Simulation summary

## PdNiIn₄ (space group P4/mmm, tetragonal)
HSE06 results
ΔHf: -0.37 eV/atom

## Nb₃VCr₂Co₂ (space group Cmcm, orthorhombic)
r2SCAN results
ΔHf: 0.08 eV/atom